DFT results

1. In₄GaB₃Al₂Sb₁₀ (C2, no. 5): LDA (remark: doubtful: it includes the strain energy of another functional's geometry) alloy formation enthalpy from the C2221 parent compounds In₂Ga₂AlSb₅ and In₂B₂AlSb₅ -15.53 meV/atom
2. Mg₄AsBr₃Cl₂ (P31m, no. 157): r²SCAN a 7.494 Å, unit-cell parameter c 5.430 Å
3. Al₃YN₄ (Cmmm, no. 65): SevenNet-l3i5 (machine-learned potential) heat of formation -1.14 eV/atom
4. half-Heusler CdLiAs (110) surface (F4̄3m, no. 216), 6.7 Å slab: GGA-PBE EA 3.77 eV
5. In₄NP₃ (112̄0) surface (R3m, no. 160), 10.2 Å slab: r²SCAN EA 4.62 eV
6. TiNiCl₆ (R3, no. 146), two-dimensional (2D) nanosheet, 2L: GGA-PBE ionization potential 6.91 eV
7. BiSbSe2Te, sheet: LDA ionization potential 5.69 eV
8. PtSSe (P-3m1), sheet, 2 layers: revPBE EA 4.16 eV
9. Ti₂CN (110) surface (P4/mmm, no. 123), 10.6 Å slab: MACE-MPA-0 (machine-learned potential) surface energy γ 1.95 J m⁻²
10. PbSiO₄ (Pmn2₁, no. 31): MACE-MPA-0 (machine-learned potential) heat of formation -1.69 eV/atom
11. GaAuLi₂ (110) surface (F4̄3m, no. 216), 8.7 Å slab: LDA work function φ 4.13 eV
12. Hf₂N₂O (101) surface (I4/mmm, no. 139), 11.2 Å slab: GGA-PBEsol ionization potential 5.05 eV
13. SnO₂, two-dimensional (2D) nanosheet: r²SCAN a 3.196 Å, vertical distance between the top and bottom atoms 1.988 Å
14. Cu (111) surface, 8.4 Å slab: MACE-MPA-0 (machine-learned potential) surface energy γ 1.22 J m⁻²; vs experiment: Cu (Fm-3m): mean surface energy 1.78 J/m²
15. RuP, (100) surface slab, t ≈ 8 Å, outermost P atoms replaced with As: GGA-PBE N(E) within ~0.2 eV of E_F 0.783 states/eV per atom
16. As₂SSe₂ (Cm, no. 8), two-dimensional (2D) nanosheet, 1L: PBE+D3(BJ) computed minimum direct energy gap 1.120 eV